Compound  Space group  Method  Average volume per atom [A^3/atom]
ScFeP  P-62m  r2SCAN  14.1